CdBiS2Cl in Pnma, (001) surface, 6.3 Å film
functional: HSE06@PBE
calculated smallest direct gap: 2.069 eV

Sr2NF in R-3m, (11-20) surface, 3.8 Å film
functional: PET-MAD-S 1.6 (machine-learned potential)
E_surf: 0.80 J/m²

trigonal InGa₃Se₄ in No. 156
functional: r²SCAN+D3(BJ)
calculated band gap: 1.11 eV

2H-SnS₂, S-site I (IS), +1.6% (0001) epitaxial strain, dopant fraction 1/18
functional: r²SCAN+rVV10
substitution energy E_sub: 0.66 eV

hexagonal TaGe₂(0001) in No. 180, slab thickness = 9.0 Å
functional: MACE-MPA-0 (machine-learned potential)
E_surf: 1.48 J/m²

ZrN in P63/mmc, (10-10) surface, 5.5 Å film
functional: PBEsol
work function: 3.92 eV
expt.: ZrN (Fm-3m): work function 3.9 eV

tetragonal CsHgF₃ in No. 123, neutral F vacancy defect (VF) (site 1 of 2), referenced to the elemental phases, 30 atoms per supercell, biaxial ε_∥ = +2% in (001)
functional: SevenNet-0 (machine-learned potential)
defect formation energy: 2.65 eV

tetragonal Cd₄Se₃Te in No. 123
functional: r2SCAN
remark: doubtful: the average over energy may be far from the value at the Fermi level itself, and can even change the other way
DOS near E_F (about ±0.4 eV): 0.221 states/eV per atom

monoclinic NbVO₅ in No. 9, neutral interstitial Cu (Cuᵢ), calculated in a cell of 28 atoms
functional: rev-vdW-DF2
net spin magnetisation per cell: 0.999 μB
largest local magnetic moment (spin contribution): 0.611 μB

Na2PdH4 in I4/mmm
functional: PBEsol
cell volume per atom: 12.9 Å^3/atom

monoclinic HfTiO₄(0 0 1) in No. 4, slab thickness = 5.0 Å
functional: MS2
electron affinity: 1.85 eV

InBi in Immm
functional: LDA
DOS near E_F (about ±0.4 eV): 0.473 states/eV per atom